r²SCAN+rVV10 run on B3-type GaN with cation-site occupancies of 4.17% Mg and 4.17% Zr, 0 GPa, Ga44Mg2Zr2N48 quasirandom supercell, single configuration (remark: not checked against measurements) finished: unit-cell edge length a = 4.519 Å